{"formula": "VRh5In4", "sg": "P4/mmm", "xc": "r2SCAN", "net magnetic moment μ [μB per atom]": 0.00}
{"formula": "Ce2PaHfN4", "sg": "P2/m, monoclinic", "xc": "r2SCAN", "net magnetic moment μ [μB per atom]": 0.00}
{"formula": "Sr2UZrO6", "sg": "P2_1/c, monoclinic", "xc": "r2SCAN+U", "net magnetic moment μ [μB per atom]": 0.00}
{"formula": "VSiTe", "sg": "P4/nmm", "xc": "r2SCAN+rVV10", "net magnetic moment μ [μB per atom]": 0.00}
{"formula": "Sr3CaCoO6", "sg": "R-3c, rhombohedral", "xc": "r2SCAN+U", "net magnetic moment μ [μB per atom]": 0.09}
{"formula": "CoCuSn4", "sg": "P4/mmm", "xc": "r2SCAN", "net magnetic moment μ [μB per atom]": 0.00}
{"formula": "CeEuP2", "sg": "R-3m, rhombohedral", "xc": "r2SCAN+rVV10", "net magnetic moment μ [μB per atom]": 1.75}
{"formula": "FeCo3Sb12", "sg": "R-3, rhombohedral", "xc": "r2SCAN", "net magnetic moment μ [μB per atom]": 0.00}
{"formula": "CuCdZnF6", "sg": "P-31c, trigonal", "xc": "r2SCAN", "net magnetic moment μ [μB per atom]": 0.00}
{"formula": "LaMnNi3Al", "sg": "P-6m2", "xc": "r2SCAN", "net magnetic moment μ [μB per atom]": 0.68}
{"formula": "Rb3CeAc2Se6", "sg": "C2/m, monoclinic", "xc": "r2SCAN+rVV10", "net magnetic moment μ [μB per atom]": 0.08}
{"formula": "KMg2FeAlSi3O12", "sg": "P1, triclinic", "xc": "r2SCAN+U", "net magnetic moment μ [μB per atom]": 0.00}
{"formula": "Co9Ge4B2", "sg": "I-42m, tetragonal", "xc": "r2SCAN", "net magnetic moment μ [μB per atom]": 0.46}
{"formula": "Ba4LaTi5O15", "sg": "C2/m", "xc": "r2SCAN+U", "net magnetic moment μ [μB per atom]": 0.04}
{"formula": "K2TlNpS4", "sg": "P2/m, monoclinic", "xc": "r2SCAN+rVV10", "net magnetic moment μ [μB per atom]": 0.00}
{"formula": "RbMnHP3O10", "sg": "C2", "xc": "r2SCAN+U", "net magnetic moment μ [μB per atom]": 0.25}
{"formula": "Ni4PdPt", "sg": "Pmmm, orthorhombic", "xc": "r2SCAN", "net magnetic moment μ [μB per atom]": 0.66}
{"formula": "K2IrH2F8", "sg": "P21/c", "xc": "r2SCAN", "net magnetic moment μ [μB per atom]": 0.08}
{"formula": "VH2Cl6", "sg": "C2, monoclinic", "xc": "r2SCAN+U+rVV10", "net magnetic moment μ [μB per atom]": 0.11}
{"formula": "RbNaNpO4", "sg": "I4mm, tetragonal", "xc": "r2SCAN", "net magnetic moment μ [μB per atom]": 0.00}
{"formula": "Rh2PtGa3", "sg": "P-3m1, trigonal", "xc": "r2SCAN", "net magnetic moment μ [μB per atom]": 0.06}
{"formula": "KMn2VCl8", "sg": "C2/m, monoclinic", "xc": "r2SCAN+U+rVV10", "net magnetic moment μ [μB per atom]": 0.00}
{"formula": "RbCo2ScBr8", "sg": "C2/m", "xc": "r2SCAN+U+rVV10", "net magnetic moment μ [μB per atom]": 0.00}
{"formula": "ScTi2GaN", "sg": "P4/mmm, tetragonal", "xc": "r2SCAN", "net magnetic moment μ [μB per atom]": 0.09}
{"formula": "KSr2PuCl8", "sg": "P2/m, monoclinic", "xc": "r2SCAN+rVV10", "net magnetic moment μ [μB per atom]": 0.42}
{"formula": "La5Si3O13", "sg": "P6_3/m, hexagonal", "xc": "r2SCAN", "net magnetic moment μ [μB per atom]": 0.00}
{"formula": "Ba2CuIn3", "sg": "Cm, monoclinic", "xc": "r2SCAN", "net magnetic moment μ [μB per atom]": 0.06}
{"formula": "Tl3Bi2MnTe6", "sg": "C2/m, monoclinic", "xc": "r2SCAN+rVV10", "net magnetic moment μ [μB per atom]": 0.35}
{"formula": "MgMnZrS4", "sg": "Imma, orthorhombic", "xc": "r2SCAN", "net magnetic moment μ [μB per atom]": 0.00}
{"formula": "Ag2PbF6", "sg": "P-1", "xc": "r2SCAN+rVV10", "net magnetic moment μ [μB per atom]": 0.00}
{"formula": "CsFeMo2O8", "sg": "P-3", "xc": "r2SCAN+U", "net magnetic moment μ [μB per atom]": 0.00}
{"formula": "Rb2MoOF5", "sg": "I4mm, tetragonal", "xc": "r2SCAN+U", "net magnetic moment μ [μB per atom]": 0.11}